crystal & symmetry & case & functional & remark & surface energy [J/m2] \\
\hline
CuBaGe(11$\bar{2}$4) surface & P6$_{3}$/mmc & - & DFT-PBEsol & - & 0.76 \\
ordered Ta$_{0.5}$Nb$_{0.5}$C(10$\bar{1}$2) surface & P6$_{3}$/mmc & - & DFT-r2SCAN & - & 2.35 \\
ZnSi$_{2}$O$_{5}$(0 1 0) surface & Cccm & - & DFT-r2SCAN & - & 0.79 \\
Ni$_{3}$Fe$_{3}$B$_{2}$(0 1 1) surface & P2$_{1}$ & - & DFT-r2SCAN & - & 2.54 \\
ScBiSr$_{2}$O$_{6}$(0 1 0) surface & P2$_{1}$/c & - & DFT-r2SCAN & - & 1.29 \\
LuBO$_{3}$(3 1 0) surface & Cmcm & - & DFT-r2SCAN & - & 0.95 \\
Be$_{4}$Co$_{3}$Fe(4 1 1) surface & Im$\bar{3}$m & - & DFT-r2SCAN & - & 2.50 \\
InIrMg(1 1 1) surface & P4$_{2}$/mmc & - & DFT-r2SCAN & - & 1.40 \\
ZnI$_{2}$Cl(0 0 1) surface & C2 & - & DFT-r2SCAN & - & 0.13 \\
MnS & P63/mmc & (10-10) surface & r2SCAN+U & - & 0.73 \\
MgP2 & Pna21 & (201) surface & DFT-r2SCAN & - & 0.72 \\
Be3MoN4 & Pmn21 & (110) surface & DFT-r2SCAN & - & 1.06 \\
RbAg2Au3 & Cmmm & (110) surface & DFT-r2SCAN & - & 0.69 \\
ordered Mg$_{0.25}$Zn$_{0.75}$Se(1 0 2) surface & I$\bar{4}$2m & - & DFT-r2SCAN & - & 0.44 \\
Ge$_{4}$Re$_{3}$Te$_{3}$(2 1 1) surface & Im$\bar{3}$m & - & r2SCAN+rVV10 & may be polar & 1.41 \\
PrCsS$_{2}$(0001) surface & R$\bar{3}$m & - & r2SCAN+rVV10 & - & 0.52 \\
SnTi$_{3}$O$_{8}$(1 0 0) surface & Pm & - & DFT-r2SCAN & - & 0.70 \\
Rb$_{4}$Cs$_{14}$O$_{7}$(0001) surface & P$\bar{3}$ & - & r2SCAN+rVV10 & - & 0.06 \\
MoYN$_{2}$(1 0 3) surface & Pnma & - & DFT-r2SCAN & - & 1.79 \\
Li$_{2}$ZnAl$_{2}$C$_{5}$N$_{10}$(3 1 0) surface & C222 & - & DFT-r2SCAN & - & 0.70 \\
SnCo$_{2}$Ti$_{2}$Se(2 0 1) surface & P$\bar{4}$m2 & no spin & DFT-r2SCAN & may be polar & 1.93 \\
La$_{2}$SrBaO$_{4}$(1 1 2) surface & P4/mmm & - & DFT-r2SCAN & - & 0.73 \\
SnAg$_{3}$Li$_{6}$(0 0 1) surface & P4/mmm & - & DFT-r2SCAN & - & 0.42 \\
orthoferrite FeSmO$_{3}$(1 0 0) surface & Pnma & - & r2SCAN+U & - & 1.34 \\